r²SCAN+D3(BJ) predicts that a C dopant on a N site in zincblende gallium nitride (1 in 16) (remark: doubtful: it includes the strain energy of another functional's geometry) has a ΔE_sub of 3.81 eV.
MACE-MPA-0 (machine-learned potential) gives a Cu dopant on a Sn site in tetragonal tin monoxide (under -0.75% of biaxial strain in the (001) plane, 1 in 16) (remark: doubtful: it includes the strain energy of another functional's geometry) a ΔE_sub of 1.51 eV.
AM05 predicts that Zn substituting for Cu in CuAu-ordered CuInS2 (P-4m2) (1 in 8) (remark: doubtful: it includes the strain energy of another functional's geometry) has a ΔE_sub of 0.16 eV.
r2SCAN predicts that an Al dopant on a Ge site (site 1 of 2) in HfZrGe₂O₈ (C2) (1 in 4) has a ΔE_sub of -1.34 eV.
vdW-DF-cx gives an Au dopant on a Pt site (site 2 of 8) in ordered PtGe₀.₅Si₀.₅ (Pm) (1 in 16) (remark: doubtful: it includes the strain energy of another functional's geometry) a ΔE_sub of 1.50 eV.
LDA predicts that an In dopant on a Cd site (site 1 of 2) in Cd₂TiSnO₆ (R3) (1 in 8) (remark: doubtful: it includes the strain energy of another functional's geometry) has a ΔE_sub of -0.07 eV.
PBEsol gives an In dopant on a Sn site in ordered Sn₀.₅Ge₀.₅Te (Cm) (1 in 9) (remark: doubtful: the cells may differ in a second way, such as a distortion that only some of them made, so their differences needn't come from the stated change) a ΔE_sub of 0.04 eV.
SCAN gives a Bi dopant on an Os site in RbOs₂O₆ (I4₁/amd) (1 in 8) (remark: doubtful: it includes the strain energy of another functional's geometry) a ΔE_sub of 1.37 eV.
LDA predicts that a Sn dopant on an In site in ScInAlN₃ (P3m1) (1 in 4) has a ΔE_sub of 1.03 eV.
r2SCAN predicts that a P dopant on a S site in ordered Cs₀.₅Li₁.₅S (P3̄m1) (1 in 12) has a ΔE_sub of 3.59 eV.
PET-OMAD-S (machine-learned potential) gives a Ga dopant on a Si site (site 3 of 5) in ordered Si₂.₅Ge₁.₅C (Cm) (1 in 15) a ΔE_sub of 0.20 eV.
r2SCAN predicts that a Sn dopant on a Sb site in GeSb₂Te₄ (GST124) (R3̄m) (1 in 8) (remark: doubtful: it includes the strain energy of another functional's geometry) has a ΔE_sub of -0.38 eV.
PET-OMat-S (machine-learned potential) predicts that a Fe dopant on an Al site in NaAlSi (P4/nmm) (under +0.75% of biaxial strain in the (001) plane, 1 in 8) has a ΔE_sub of 0.51 eV.
MACE-MPA-0 (machine-learned potential) predicts that Sc substituting for Zr (site 1 of 2) in HfZr3O8 (Amm2) (1 in 6) has a ΔE_sub of 1.63 eV.
PET-OMat-S (machine-learned potential) gives Sb substituting for Te in TaTeF2 (P4/mmm) (1 in 8) a ΔE_sub of 0.88 eV.
PET-OMat-S (machine-learned potential) predicts that Hf substituting for Ti in TiS (P-6m2) (1 in 18) has a ΔE_sub of 0.09 eV.
rVV10 gives Sb substituting for Te in MoSeTe (P-6m2) (1 in 8) a ΔE_sub of 0.99 eV.
AM05 predicts that a Co dopant on a Ni site in NiCu₂ (Fm3̄m) (1 in 8) (remark: doubtful: it includes the strain energy of another functional's geometry) has a ΔE_sub of 0.77 eV.
PET-OMat-S (machine-learned potential) gives As at a substitutional site in gray selenium (1 in 27) a ΔE_sub of 0.22 eV.
PBE+D4 gives Sb substituting for As in CuPt-ordered Ga2PAs (R3m) (1 in 7) (remark: doubtful: it includes the strain energy of another functional's geometry) a ΔE_sub of 0.74 eV.
revPBE predicts that a Zn dopant on a Ga site (site 1 of 5) in Ga₅AlPAs₅ (Pm) (1 in 10) (remark: doubtful: it includes the strain energy of another functional's geometry) has a ΔE_sub of 0.72 eV.
r2SCAN gives P substituting for C (site 5 of 5) in Hf2Si3C5 (P3m1) (1 in 15) (remark: doubtful: it includes the strain energy of another functional's geometry) a ΔE_sub of 0.11 eV.
PET-MAD-S 1.6 (machine-learned potential) gives a Na dopant on a Ca site in CaHgGeSb₂ (P6̄m2) (1 in 6) a ΔE_sub of 1.11 eV.
PBE+D3(BJ) predicts that a Ge dopant on a P site in Li₃PS₄ (lithium thiophosphate) (Fmm2) (under -0.75% of biaxial strain in the (110) plane (on the ordered crystal's own axes), 1 in 4) (remark: doubtful: it includes the strain energy of another functional's geometry) has a ΔE_sub of 1.28 eV.